DFT results

theta-Al2O3 (C2/m), F on O's site next to F on O's site, charge -1, spin 1/2, on the O site with 3 Al at a mean 1.83 Å and the O site with 3 Al at a mean 1.79 Å, about C1 symmetry, nucleus: Al with 2 O at 1.83 to 1.87 Å, 1 F at 1.98 Å and 1 Al at 2.46 Å, with the most spin by PBEsol on HSE06 geometries (remark: the isotropic part lacks core polarization) => isotropic hyperfine parameter a for ²⁷Al 43.7 MHz, ²⁷Al anisotropic hyperfine constant b (A∥ = a + 2b) 30.9 MHz
α-cristobalite SiO2(101) with 4.9 single silanols per nm², reaction O-AlMe(OiPr)* + NH2 → O-AlMe(OCMe2)* + NH3 (hydrogen abstraction by a radical; following O-H* + AlMe2(OiPr) → O-AlMe(OiPr)* + CH4; the grafted Al is bonded to one O and one OH of the surface), 1.63 nm² cell by r2SCAN+rVV10 (remark: other bonds change too) => zero-point vibrational energy (ZPVE) correction to the energy of reaction, from separated reactants to separated products 0.06 eV
Pb substituting for Au at the Σ7 (321)[-111] symmetric tilt grain boundary in fcc Au, one Pb atom per 0.32 nm² of boundary, pulled along its normal at 0 K with the lateral lattice held, 44-site bicrystal 5.1 Å across at its narrowest with boundaries 12 Å apart by RPBE (remark: not checked against measurements; the boundary with Pb rearranged before its highest stress) => relative change in ideal tensile strength σ_max from the clean-boundary value -29.1 %
diamond-cubic Ge (Fd-3m), As–vacancy defect pair (As_Ge–V_Ge), at the measured lattice, charge -2, spin 1/2, about Cs symmetry, nucleus: Ge with 4 Ge at 2.45 to 2.46 Å, 4.31 Å from the atom with the most spin, mean of 2 alike by HSE06 hybrid DFT (remark: probably depends on the cell's size; sensitive to the k-mesh) => site spin magnetisation (Voronoi-cell integration) 0.017 electrons, PAW-sphere s spin population of the atom 0.001 electrons, p-projected spin magnetization within the atom's PAW sphere 0.009 electrons